First-principles data

* monoclinic Ag₂Cs₂S₄Th in C2/m: PET-OMat-S (machine-learned potential) volume 28.7 Å³ per atom
* monoclinic ordered Sc₀.₆Al₀.₄N in C2/m: GGA-PBEsol volume 10.1 Å³ per atom
* tetragonal Cs₂TeO₄ (cesium tellurate) in I4/mmm: GGA-PBEsol volume 18.0 Å³ per atom
* orthorhombic AuBiOTe in Cmme, under 1.5 GPa pressure: HSE06 volume 21.3 Å³ per atom